With r2SCAN meta-GGA, we obtain for Au4Mg2SiGeS6Se2 (space group Cm) a volume of 22.7 Å³/atom. With r2SCAN meta-GGA, we obtain for Ba4Sr4Si3Ge (space group P-43m) a volume of 40.2 Å³/atom. Calculations on Ti3Nb2Ru6Al (space group Pmm2) with r2SCAN+rVV10 (remark: doubtful: the average over energy may be far from the value at the Fermi level itself, and can even change the other way) yield a density of states within about 0.4 eV of the Fermi level of 0.445 states/eV per atom. Calculations on In5P2AsSb2 (space group Imm2) with PET-OMat-S (machine-learned potential) (remark: without LO-TO splitting) yield a top optical phonon of 299 cm-1. Calculations on the (110) facet of Ta8Ru (space group I4/mmm) (20.7 Å thick) with HSE06 hybrid DFT yield a density of states within about 0.2 eV of the Fermi level of 0.719 states/eV per atom. Calculations on cesium hexachlorostannate (space group P-3m1) with PET-MAD-S 1.6+D3(BJ) (machine-learned potential) yield an energy of formation of -1.85 eV/atom. With HSE06 hybrid DFT, we obtain for the (11-20) facet of SrRhAs (space group P6_3/mmc) (6.2 Å thick) a work function of 3.19 eV. Calculations on a Cu substitutional on Ir (site 3 of 3) in Ca2Ir4NiP3 (space group P-4m2) (1 in every 12 substituted) with r2SCAN meta-GGA yield a lattice constant a of 4.025 Å, a lattice constant c of 9.739 Å, a mean distance from the doped site to its 5 nearest neighbours of 2.332 Å and a change in volume per atom of -0.923 %.